First-principles data

1. cubic Ca2Sn [Fm-3m], electrons: r²SCAN + spin-orbit coupling (remark: The undoped crystal's own electrons and holes change the coefficient by 10 μV/K or more up to 10¹⁹ per cm³ at 900 K, and the second set's often at heavier doping and lower temperature too. Those values hang on the gap, and on giving electrons and holes the same relaxation time. r2SCAN usually makes a gap too narrow. HSE06 gives these bands a gap of 0.93 eV) Seebeck coefficient at 600 K (doping 1e+18 per cm³) -572 μV/K, Seebeck coefficient at 600 K (doping 1e+19 per cm³) -382 μV/K, Seebeck coefficient at 600 K (doping 1e+20 per cm³) -196 μV/K, Seebeck coefficient at 600 K (doping 1e+21 per cm³) -68 μV/K
2. Mg2HgSe3 [Cc], holes: HSE06 + spin-orbit coupling Seebeck coefficient at 600 K (doping 1e+18 per cm³) 665 μV/K, Seebeck coefficient at 600 K (doping 1e+19 per cm³) 468 μV/K, Seebeck coefficient at 600 K (doping 1e+20 per cm³) 275 μV/K, Seebeck coefficient at 600 K (doping 1e+21 per cm³) 107 μV/K
3. antimony selenide [Fdd2], valence-band holes: r²SCAN + spin-orbit coupling (remark: The undoped crystal's own electrons and holes change the coefficient by 10 μV/K or more up to 10¹⁸ per cm³ at 300 K, up to 10¹⁹ at 600 K and up to 10²⁰ at 900 K, and the second set's often at heavier doping and lower temperature too. Those values, of which some even have their sign reversed, hang on the gap, and on giving electrons and holes the same relaxation time. r2SCAN usually makes a gap too narrow. HSE06 gives these bands a gap of 0.39 eV) Seebeck coefficient at 600 K (doping 1e+18 per cm³) 41 μV/K, Seebeck coefficient at 600 K (doping 1e+19 per cm³) 271 μV/K, Seebeck coefficient at 600 K (doping 1e+20 per cm³) 194 μV/K, Seebeck coefficient at 600 K (doping 1e+21 per cm³) 88 μV/K
4. NiMgF₆ [R3̄], valence-band holes: r²SCAN+U + spin-orbit coupling (remark: The holes are so heavy that they may hop rather than move in bands, which the calculation assumes) Seebeck coefficient at 600 K (doping 1e+18 per cm³) 899 μV/K, Seebeck coefficient at 600 K (doping 1e+19 per cm³) 700 μV/K, Seebeck coefficient at 600 K (doping 1e+20 per cm³) 502 μV/K, Seebeck coefficient at 600 K (doping 1e+21 per cm³) 303 μV/K
5. SnCdNa₂S₄ [I4̄], electrons as charge carriers: r²SCAN + spin-orbit coupling Seebeck coefficient at 600 K (doping 1e+18 per cm³) -444 μV/K, Seebeck coefficient at 600 K (doping 1e+19 per cm³) -251 μV/K, Seebeck coefficient at 600 K (doping 1e+20 per cm³) -93 μV/K
6. CdPbO₃ [Pnma], electrons as charge carriers: r²SCAN + spin-orbit coupling (remark: The undoped crystal's own electrons and holes change the coefficient by 10 μV/K or more up to 10¹⁸ per cm³ at 300 K, up to 10¹⁹ at 600 K and up to 10¹⁹ at 900 K, and the second set's often at heavier doping and lower temperature too. Those values hang on the gap, and on giving electrons and holes the same relaxation time. r2SCAN usually makes a gap too narrow. HSE06 gives these bands a gap of 0.80 eV) Seebeck coefficient at 600 K (doping 1e+18 per cm³) -128 μV/K, Seebeck coefficient at 600 K (doping 1e+19 per cm³) -116 μV/K, Seebeck coefficient at 600 K (doping 1e+20 per cm³) -47 μV/K
7. Sr4PdO6 [R-3c], electrons: r²SCAN + spin-orbit coupling Seebeck coefficient at 600 K (doping 1e+18 per cm³) -804 μV/K, Seebeck coefficient at 600 K (doping 1e+19 per cm³) -605 μV/K, Seebeck coefficient at 600 K (doping 1e+20 per cm³) -407 μV/K, Seebeck coefficient at 600 K (doping 1e+21 per cm³) -210 μV/K
8. zinc-blende InSb [F-43m], electrons: r²SCAN + spin-orbit coupling (remark: The undoped crystal's own electrons and holes change the coefficient by 10 μV/K or more up to 10¹⁸ per cm³ at 600 K and up to 10¹⁹ at 900 K, and the second set's often at heavier doping and lower temperature too. Those values hang on the gap, and on giving electrons and holes the same relaxation time. r2SCAN can close a real gap. HSE06 gives these bands a gap of 0.12 eV) Seebeck coefficient at 600 K (doping 1e+18 per cm³) -82 μV/K, Seebeck coefficient at 600 K (doping 1e+19 per cm³) -85 μV/K